DFT-r2SCAN predicts that intermetallic Y2NiZn16 (R3m, rhombohedral) has a mean net atomic charge of Y from Bader analysis of 1.64 e, a mean net atomic charge of Ni from Bader analysis of -0.38 e and a mean net atomic charge of Zn from Bader analysis of -0.18 e.
DFT-r2SCAN predicts that Mg6Ga5Ge (Cmmm) has a (ρλ)_max (worst transport axis) of 9.53 ×10⁻¹⁶ Ω m².
DFT-r2SCAN predicts that intermetallic Mg3In4Sn4 (C2/m, monoclinic) has a width of the hyperbolic region of 0.00 eV and an absorptive part ε_2 of the interband dielectric function averaged from 800 to 2500 nm of 80.
r2SCAN+rVV10 predicts that Ge1 In1 S4 Y1 (P2_1, monoclinic) has a bulk modulus B_0 of 28 GPa.
r2SCAN+rVV10 gives cesium technetium bromide (CsTcBr6) (C2/m, monoclinic) a Tc-4d N(E_F) per eV per Tc atom of 0.79 and a Br-4p N(E_F) per eV per Br atom of 0.58.
DFT-r2SCAN predicts that intermetallic NbFe2Pt3 (P4/mmm, tetragonal) has an ω_p of 4.92 eV, a Fermi-surface rms average of v_F of 5.39 ×10⁵ m/s, a ρ·λ of 11.5 ×10⁻¹⁶ Ω m², a lowest plasma frequency ω_p of 2.33 eV, a largest intraband plasma frequency of 5.80 eV and a ρλ product along the best axis of 8.22 ×10⁻¹⁶ Ω m².
DFT-r2SCAN gives Zr4CoRh3 (Pm) a mean net atomic charge of Zr from Bader analysis of 1.53 e, a mean net atomic charge of Co from Bader analysis of -1.22 e and a mean net atomic charge of Rh from Bader analysis of -1.63 e.
DFT-r2SCAN predicts that yttrium manganese cobalt silicide (Y2MnCoSi2) (P-4m2, tetragonal) has an interband contribution to ε_2 at 0.5 eV of 20, an interband contribution to ε_2 at 0.75 eV of 25, an interband contribution to ε_2 at 1 eV of 29, an interband contribution to ε_2 at 1.25 eV of 26, an interband contribution to ε_2 at 1.5 eV of 19 and an interband contribution to ε_2 at 2 eV of 16.
DFT-r2SCAN predicts that intermetallic YMg8Ni4 (I4/mmm, tetragonal) has a real part of the dielectric function at 633 nm of -3.6 and an imaginary part of the relative permittivity at 633 nm of 16.
DFT-r2SCAN predicts that ScZrRuCu (P4mm) has a calculated bandgap energy of 0.00 eV.
DFT-r2SCAN predicts that Hf2Ga2Al (Fdd2) has a real part of the dielectric function at 633 nm of 3.9 and an imaginary part of the relative permittivity at 633 nm of 21.
r2SCAN+U gives rubidium sodium plutonium oxide (Rb2NaPu3O12) (R-3m, rhombohedral) an enthalpy of formation of -2.28 eV atom⁻¹.
DFT-r2SCAN gives Ba4SrGa5Sn (P-6m2) an interband contribution to ε_2 at 0.5 eV of 9.8, an interband contribution to ε_2 at 0.75 eV of 12, an interband contribution to ε_2 at 1 eV of 20, an interband contribution to ε_2 at 1.25 eV of 27, an interband contribution to ε_2 at 1.5 eV of 28 and an interband contribution to ε_2 at 2 eV of 22.
DFT-r2SCAN predicts that Au7P10I (P-31m) has a first-order pressure coefficient of the electronic gap of -25.5 meV/GPa, a calculated band gap volume deformation potential of 2.29 eV, a calculated direct band gap deformation potential ∂E_g,dir/∂ln V of 3.12 eV and a bulk modulus B of 89.8 GPa.
DFT-r2SCAN gives intermetallic La4PdAgAu2 (R-3m, rhombohedral) an interband contribution to ε_2 at 0.5 eV of 56, an interband contribution to ε_2 at 0.75 eV of 26, an interband contribution to ε_2 at 1 eV of 19, an interband contribution to ε_2 at 1.25 eV of 15, an interband contribution to ε_2 at 1.5 eV of 13 and an interband contribution to ε_2 at 2 eV of 14.
DFT-r2SCAN gives intermetallic Ca3Ni4Sn2 (C2/m, monoclinic) a mean net atomic charge of Ca from Bader analysis of 1.35 e, a mean net atomic charge of Ni from Bader analysis of -0.74 e and a mean net atomic charge of Sn from Bader analysis of -0.54 e.
r2SCAN+U gives barium yttrium manganese fluoride (Ba2YMn2F11) (P3_2, trigonal) a Mn–F nearest-neighbor distance of 2.03 Å, an Y–F nearest-neighbor distance of 2.16 Å and a Ba–F nearest-neighbor distance of 2.60 Å.
DFT-r2SCAN gives yttrium nickel germanide (Y3Ni4Ge4) (Immm, orthorhombic) an average volume per atom of 16.7 Å3/atom.
DFT-HSE06 predicts that calcium magnesium telluride (Ca5MgTe6) (C2/m, monoclinic) has a calculated bandgap energy of 2.37 eV.
DFT-r2SCAN predicts that intermetallic MnSn3 (P-1, triclinic) has a net spin moment of 0.00 μB/atom.
r2SCAN+rVV10 predicts that As6 F46 Nd2 Xe5 (C2/m, monoclinic) has a mean net atomic charge of Nd from Bader analysis of 2.50 e, a mean net atomic charge of As from Bader analysis of 3.27 e, a mean net atomic charge of Xe from Bader analysis of 1.32 e and a mean net atomic charge of F from Bader analysis of -0.68 e.
DFT-HSE06 gives Cl5 Cs2 I1 Tc1 (I4mm, tetragonal) a calculated smallest valence-to-conduction band separation at the same k-point of 2.62 eV.
DFT-r2SCAN predicts that intermetallic NbWMoCr (F-43m, cubic) has a Cr 3d electron count per atom (filled states) of 5.1 and a centre of gravity of the occupied Cr 3d states with respect to the Fermi energy of -1.67 eV.
DFT-HSE06 predicts that lithium thallium protactinium selenide (LiTlPaSe3) (P2_1/m, monoclinic) has a calculated smallest valence-to-conduction band separation at the same k-point of 2.25 eV.